Calculated properties

1. CuAu-I ordered In0.5Ga0.5As, start: HSE06: G0W0@HSE06 with spin-orbit coupling energy margin of the class assignment at the G0W0 level 0.88 eV, E_inv (G0W0, negative for inverted bands) 0.88 eV